Computed values

* monoclinic Bi16Zr7GeO40 (Cm, monoclinic): r²SCANh magnetic moment 0.00 μB/atom
* tetragonal In4AsTe3 (I4/mmm, tetragonal): r2SCAN magnetic moment 0.00 μB/atom
* Y2InSn3 (Amm2): r²SCAN+rVV10 magnetic moment 0.00 μB/atom
* ScS2 (C2/m): r2SCAN magnetic moment 0.00 μB/atom
* orthorhombic La4Ni3Rh (Pmm2, orthorhombic): MS2 magnetic moment 0.00 μB/atom
* La5Ru19P12 (P-62m): r2SCAN magnetic moment 0.00 μB/atom
* tetragonal TbOs2Si2 (I4/mmm, tetragonal): r2SCAN (remark: 4f moments left out) magnetic moment 0.00 μB/atom
* Ag3CuS2 (I41/a): HSE06 magnetic moment 0.00 μB/atom
* LaNiAsO (P4/nmm): r2SCAN magnetic moment 0.00 μB/atom
* trigonal Ta3Fe8Al (P3m1, trigonal): r2SCAN magnetic moment 1.31 μB/atom
* trigonal Mg2Al2Po5 (P-3m1, trigonal): r²SCAN+rVV10 magnetic moment 0.00 μB/atom
* orthorhombic Ba2Hg5Sn3 (Ibam, orthorhombic): r²SCAN+rVV10 magnetic moment 0.00 μB/atom
* trigonal RbP3O8 (P-3, trigonal): r2SCAN magnetic moment 0.00 μB/atom
* Nb2CAs MAX phase (P63/mmc): r2SCAN magnetic moment 0.00 μB/atom
* tetragonal Y5Al2Sn (I4/mcm, tetragonal): r²SCAN+rVV10 (remark: the magnetic order is undecided) magnetic moment 0.09 μB/atom
* V6CoPd (P4/mmm): r2SCAN magnetic moment 0.13 μB/atom
* Ag16Hg8Ge7IrS32 (P1): r2SCAN magnetic moment 0.00 μB/atom
* InSn2Te3 (P-3m1): r²SCAN+rVV10 magnetic moment 0.00 μB/atom
* tetragonal CaGaAlSe4 (P4/nbm, tetragonal): r²SCAN+rVV10 magnetic moment 0.00 μB/atom
* trigonal HgMnTeO6 (P312, trigonal): r²SCAN+U magnetic moment 0.33 μB/atom
* orthorhombic K2AgTaS4 (Fddd, orthorhombic): r²SCAN+rVV10 magnetic moment 0.00 μB/atom
* orthorhombic SrTi2O5 (Pmmn, orthorhombic): r2SCAN magnetic moment 0.00 μB/atom
* monoclinic C6O10N10F2 (P21/c, monoclinic): r²SCAN+rVV10 magnetic moment 0.00 μB/atom
* orthorhombic RbErHgTe3 (Cmcm, orthorhombic): r2SCAN (remark: 4f moments left out) magnetic moment 0.00 μB/atom
* tetragonal La8Ge5S (I-4, tetragonal): r2SCAN (remark: the magnetic order is undecided) magnetic moment 0.12 μB/atom
* rhombohedral MnAl5 (R-3c, rhombohedral): r2SCAN magnetic moment 0.00 μB/atom
* orthorhombic TaNb2Mo2 (Cmcm, orthorhombic): r2SCAN magnetic moment 0.00 μB/atom
* hexagonal CoNiAs (P-62m, hexagonal): r2SCAN magnetic moment 0.00 μB/atom
* monoclinic BaAs2P (C2, monoclinic): r²SCAN+rVV10 magnetic moment 0.00 μB/atom
* Hf11N12 (P-1): r2SCAN magnetic moment 0.00 μB/atom
* monoclinic Au(NO2)(NO3)4 (P21/c, monoclinic): HSE06+D3 magnetic moment 0.00 μB/atom
* orthorhombic Mo4N3 (Imm2, orthorhombic): PBEsol magnetic moment 0.00 μB/atom